Computed values

| formula | symmetry | system | theory | remark | result |
|---|---|---|---|---|---|
| HfSi | Pnma | (101) surface, outer planes as cut: Si/Si/HfSi/Hf at depths of 0.0/0.8/1.2/2.3 Å, axes: 6.9 × 3.8 × 5.2 Å | r²SCAN+rVV10//rev-vdW-DF2 | not checked against measurements | surface energy per unit area (at mid-range chemical potentials) 2.37 J/m^2 |
| Al(N(CH₃)₂)(acac)* → Al(acac)* + N(CH₃)₂* on the Al/Sc-terminated Al₃Sc(111) surface | - | acac: acetylacetonate | rev-vdW-DF2 | this method puts whole depositions too far uphill | reaction energy at infinite separation of the adsorbed species 0.56 eV |
| a-Al₂O₃ with a surface OH coverage of 7.2 per nm² | - | (cyclopentadienyl)trimethoxohafnium adsorbed, 1.11 nm² cell | transition-state theory on ωB97M-V//r²SCAN+rVV10 | not checked against measurements; one patch of a glass that a learned potential made; the slab has a lower form | Arrhenius activation energy Ea,des for desorption of the intact molecule, T = 250 °C 1.99 eV; lg(k_des/s⁻¹), molecular desorption, T = 150 °C -0.9; lg(k_des/s⁻¹), molecular desorption, T = 250 °C 3.6; lg(k_des/s⁻¹), molecular desorption, T = 350 °C 6.7; lg(k_des/s⁻¹), molecular desorption, T = 450 °C 8.9 |
| O vacancy near the interface of SiO₂ on the polar faces of GaN | - | 1.4 Å into the amorphous SiO2 from interface 2, the N face, (000-1), of GaN against SiO2, at a site bonded to 2 Si | TASK | one site in one model; includes a wider rearrangement of the stack; not converged with the cell's size; the same calculation in HSE06 missed its lab check | spacing of the (q/q−1) and (q+1/q) charge transition levels, U_eff = ε(q/q−1) − ε(q+1/q), at q = +1 -2.64 eV |
| a-SiO₂ with a surface OH coverage of 4.1 per nm² | - | reaction O-H* + Hf(OtBu)4 → O-Hf(OtBu)3* + tBuOH (Hf(OtBu)4 = tetrakis(tert-butoxo)hafnium) at a full inhibitor layer of acetic acid (bound by AcOH + OH* → C2H3O2* + H2O; 3.4 per nm²), less one molecule per cell,, 1.45 nm² cell | HSE06-D3(BJ)//r²SCAN+rVV10 | not checked against measurements; an unconfirmed saddle; one patch of a glass that a learned potential made; the slab has a lower form | ΔE‡ relative to the separated reactants -0.72 eV; reaction barrier from the adsorbed state 0.37 eV |
| P at the (21-31) twin boundary in hcp Ru | - | one solute atom per 0.93 nm² | RPBE | only its sign in r2SCAN was checked against measurements | change in Griffith work of interfacial separation per solute atom (Rice-Wang, negative if embrittling), solute at the energetically preferred site on either fracture surface -1.14 eV |
| cleavage of the W–O bond by aqueous F⁻ in the WO₂(OH)-OWO₂OH cluster model of WO₃ | - | 3 further explicit waters, etchant at 1 mol/L, a path on which the metal first binds the new group | ωB97M-V/SMD//B3LYP-D4 | this method missed its lab check; includes the metal's uptake of water; the metal may hold too few waters; forms with a further bridge, which can be much lower, were left out | electronic energy of the exit-channel complex relative to the separated-reactant asymptote -123.7 kJ/mol |
| substitutional Ge at a top-layer Si site of the Si-terminated NbSi₂(101̄2) surface | - | - | BEEF-vdW on rescaled rev-vdW-DF2 geometries | the same calculation in rev-vdW-DF2 missed its lab check on pure metals | E_sub (Ge replacing Si, solid Ge and Si as references) -0.19 eV; segregation energy relative to the equivalent site 4.1 Å below the surface (negative if this site is favored) -0.68 eV |
| 1.3×10²¹ cm⁻³ As-doped SiC (polytype 4H, P63mc, Si-site dopant fraction 2.78%) | - | periodic array of neutral dopants, site beside 4 C (quasi-cubic), at the undoped r2SCAN lattice, site symmetry 3m, no spin-orbit coupling | HSE06 on r²SCAN geometries | this method missed its lab check; another form is close in energy, and other methods may prefer it | calculated host band gap change from the same number of free electrons alone (jellium countercharge, no dopant atoms) -0.046 eV; electron optical effective mass (undoped host, same electron concentration, jellium background) 0.427 m_e; bare plasma energy of the jellium-doped host at the same electron density 2.08 eV |
| β-Si₃N₄ | P6₃/m | Sn dopant on a Si site | G0W0 from r²SCAN + r²SCAN relaxation energies | the host's gap may be too narrow; not converged with the cell's size; not checked against measurements | ε(2-/0) − Ev 4.59 eV |
| aqueous conversion of [Cu(NH3)3(H2O)2]²⁺ (square pyramidal, doublet) to [Cu(NH3)3(H2O)]²⁺ (square planar, doublet) | - | balanced by liquid water | r²SCAN-D4/SMD//B3LYP-D4 with no outer waters | not checked against measurements | standard Gibbs energy change at 25 °C 8.9 kJ/mol |
| gas-phase reaction GaF3 + H2S → GaF2(SH) + HF | - | - | ωB97M(2)//PBE0-D3(BJ) | not checked against measurements; the saddle lies below the separated products; the reactants first form a complex; the barrier from the reactants' complex may be much higher | enthalpy of activation at 298 K (one step, relative to separated reactants) -26.8 kJ/mol |
| MgAg2Zn | Fm-3m | r2SCAN structure | HSE06 + Boltzmann transport with a constant relaxation time | the same calculation in r2SCAN missed its lab check on Hall coefficients for a constant mean free path | ordinary RH at 295 K (low-field limit, negative if electron-like) 0.162 ×10⁻¹⁰ m³/C |
| vacancy-compensated Be-doped Hf₀.₅Zr₀.₅O₂ in the antipolar Pbca structure, 3.12% Be on cation sites, 1.56% V_O on O sites | - | stress-free, one quasi-random Zr16Hf15BeO63 cell | r²SCAN | not checked against measurements | E − E_Pca2_1 -2.8 meV per formula unit |
| Br adlayer on the mixed Hf/N-terminated HfN(100) surface | - | 1.03 nm² cell | RPBE//rev-vdW-DF2 | not checked against measurements; the surface itself rearranges; at best metastable in rev-vdW-DF2; a forced packing, past saturation; the program warned about an electronic state | mean formation energy per adsorbate at 10.7 per nm², against Br₂(g) -1.27 eV |
| gaseous [(GaI3)2]⁻ | - | doublet, rearranged, anion of: gallium triiodide dimer | ωB97X-D3(BJ) | - | zero-point vibrational energy (ZPVE) 0.131 eV; lowest harmonic vibrational wavenumber 17 cm^-1; highest harmonic frequency ω_max 278 cm^-1 |
| O at an interstitial site in a-InGaZnO₄ | - | at a site where it rests at charge 0 as a peroxide ion, with O bonded to Ga at 1.95 Å, Ga at 2.16 Å, and O bonded to Zn at 1.99 Å, Ga at 2.03 Å | HSE06 (relaxed in HSE06) | a learned potential made the glass; not checked against measurements, and a related check on crystals missed; one site in one model; includes a lasting rearrangement of the glass | effective Hubbard correlation energy U of the defect -1.44 eV |
| interstitial N at the Σ3 (111)[1-10] symmetric tilt grain boundary in bcc Mo | - | one N atom per 0.17 nm² of boundary, pulled along its normal at 0 K with the lateral lattice held, 30-site bicrystal 4.5 Å across at its narrowest with boundaries 14 Å apart, strain counted from the clean bicrystal's length, tension positive | r²SCAN | - | normal stress at 0% strain -4.2 GPa; normal stress at 3% strain 7.7 GPa; normal stress at 6% strain 17.0 GPa; normal stress at 9% strain 24.0 GPa; normal stress at 12% strain 29.0 GPa |
| isolated Na⁰–Fe⁰ atom pair | - | lowest electronic state found, relative to the separate atoms | scalar-relativistic CCSD(T) | not checked against measurements | pair potential V(r) at r = 1 Å 52.47 eV; pair potential V(r) at r = 1.1 Å 33.35 eV; pair potential V(r) at r = 1.2 Å 21.45 eV; pair potential V(r) at r = 1.3 Å 14.31 eV; pair potential V(r) at r = 1.4 Å 9.461 eV; pair potential V(r) at r = 1.5 Å 6.329 eV |
| N-for-O substitution in amorphous In-Ga oxide with 3 In to every 1 Ga | - | at an O site originally bonded to Ga at 1.85 Å, In at 2.17 Å, In at 2.31 Å, In at 2.32 Å, Fermi level at the conduction band minimum, against ½N2 and ½O2 | HISS | a learned potential made the glass; not checked against measurements, and a related check on crystals missed; one site in one model; includes a lasting rearrangement of the glass | formation energy of the defect in the +1 charge state 5.54 eV |
| baddeleyite-type HfO₂ | - | interstitial Co, charge +3, spin 1, about Ci symmetry, nucleus: Co with 4 O at 1.82 to 1.84 Å and 2 Hf at 2.59 Å, part of the defect and with the most spin | DD-PBE0 on HSE06 geometries | - | N↑ − N↓ in the atom's Voronoi cell 1.866 electrons |
| amorphous Ga-Zn oxide (Ga:Zn = 5:1) | - | O atom (bonded to 1 Ga and 2 Zn; 3.20 Å from the defect) at interstitial H (charge +1; as a hydroxyl; nearest metals Zn at 2.4 Å, Ga at 2.6 Å, Ga at 2.6 Å, Zn at 2.8 Å and Zn at 2.8 Å) | LAK on r²SCAN geometries | such values missed their lab check; a learned potential made the glass | ¹⁷O QCC (C_Q) 4.93 MHz |
| isolated Br⁰–Tl⁰ atom pair | - | lowest electronic state found, positive if the Tl end is positive | scalar-relativistic r²SCAN | - | dipole moment μ at an interatomic distance of 0.35 Å -3.77 D; dipole moment μ at an interatomic distance of 0.4 Å -2.61 D; dipole moment μ at an interatomic distance of 0.45 Å 0.70 D; dipole moment μ at an interatomic distance of 0.5 Å 3.79 D; dipole moment μ at an interatomic distance of 0.6 Å -0.14 D; dipole moment μ at an interatomic distance of 0.7 Å -2.37 D |
| monoclinic (P21/c) Hf0.5Zr0.5O2 with Si on 6.25% of the cation sites | - | clamped to the polar phase's (001) plane at -3% biaxial strain, in its own lowest orientation, one quasi-random Hf15Zr15Si2O64 cell | r²SCAN+rVV10 | the monoclinic phase is strongly distorted | effective coordination number of oxygen 3.0; average bond length of O 2.062 Å |